Computed values

tetragonal (P42/nmc) HfO2 with Ba on 3.12% of the cation sites and compensating vacancies on 1.56% of the O sites (clamped to the polar phase's (111) plane at +1% biaxial strain, in its own lowest orientation, one quasi-random Hf31BaO63 cell) was studied in HSE06 on r2SCAN+rVV10 geometries (remark: not checked against measurements; the tetragonal cell is distorted, and is tetragonal only on average), where its energy of the highest filled state with respect to the polar Pca2_1 film's, with the anions as the alignment reference equals 0.00 eV and its ΔEC relative to the polar Pca21 film (aligned at the anions) equals 0.31 eV.
Within HSE06 on r2SCAN+rVV10 geometries, antipolar orthorhombic (Pbca) Hf0.5Zr0.5O2 with Ge on 6.25% of the cation sites (clamped to the polar phase's (001) plane at +1% biaxial strain, in its own lowest orientation, one quasi-random Hf15Zr15Ge2O64 cell) (remark: not checked against measurements) is found to have an energy of the highest filled state with respect to the polar Pca2_1 film's, with the anions as the alignment reference of 0.14 eV and a ΔEC relative to the polar Pca21 film (aligned at the anions) of -0.51 eV.
Within HSE06 on r2SCAN+rVV10 geometries, the P21/c phase of HfO2 (on a (011) polar-phase template at +3% epitaxial strain, each phase in its own minimum-energy orientation) (remark: not checked against measurements) is found to have an energy of the highest filled state with respect to the polar Pca2_1 film's, with the anions as the alignment reference of -0.05 eV and a ΔEC relative to the polar Pca21 film (aligned at the anions) of -0.40 eV.
Mg-doped m-HfO2 (P21/c), 3.12 cat% Mg, with 1.56% compensating O vacancies (on a (111) polar-phase template at +3% epitaxial strain, in its own energetically favored orientation, one Hf31MgO63 quasirandom configuration) was studied in HSE06 on r2SCAN+rVV10 geometries (remark: not checked against measurements), where its energy of the highest filled state with respect to the polar Pca2_1 film's, with the anions as the alignment reference equals -0.13 eV and its ΔEC relative to the polar Pca21 film (aligned at the anions) equals -0.07 eV.
Al-doped antipolar orthorhombic Pbca HfO2 with 6.25% Al on the cation sites and 1.56% charge-compensating O vacancies on the O sites (on a (111) polar-phase template at -1% epitaxial strain, in its own energetically favored orientation, one Hf30Al2O63 quasirandom configuration) was studied in HSE06 on r2SCAN+rVV10 geometries (remark: not checked against measurements), where its energy of the highest filled state with respect to the polar Pca2_1 film's, with the anions as the alignment reference equals 0.09 eV and its ΔEC relative to the polar Pca21 film (aligned at the anions) equals -0.15 eV.
Within HSE06 on r2SCAN+rVV10 geometries, Hf0.5Zr0.5O2:Al (Pca2₁, 6.25% cation-site substitution, 1.56% of O sites vacant for charge balance) (on a (001) polar-phase template at -2% epitaxial strain, in its own energetically favored orientation, one Hf15Zr15Al2O63 quasirandom configuration) (remark: not checked against measurements) is found to have an energy of the highest filled state with respect to the polar Pca2_1 film's, with the anions as the alignment reference of -0.10 eV and a ΔEC relative to the polar Pca21 film (aligned at the anions) of -0.21 eV.
monoclinic (P21/c) HfO2 with Ti on 6.25% of the cation sites (clamped to the polar phase's (001) plane at -3% biaxial strain, in its own lowest orientation, one quasi-random Hf30Ti2O64 cell) was studied in HSE06 on r2SCAN+rVV10 geometries (remark: not checked against measurements), where its energy of the highest filled state with respect to the polar Pca2_1 film's, with the anions as the alignment reference equals -0.10 eV and its ΔEC relative to the polar Pca21 film (aligned at the anions) equals -0.01 eV.
Hf0.5Zr0.5O2:Ca (Pca2₁, 3.12% cation-site substitution, 1.56% of O sites vacant for charge balance) (on a (001) polar-phase template at 0% epitaxial strain, in its own energetically favored orientation, one Zr16Hf15CaO63 quasirandom configuration) was studied in HSE06 on r2SCAN+rVV10 geometries (remark: not checked against measurements), where its energy of the highest filled state with respect to the polar Pca2_1 film's, with the anions as the alignment reference equals 0.00 eV and its ΔEC relative to the polar Pca21 film (aligned at the anions) equals 0.00 eV.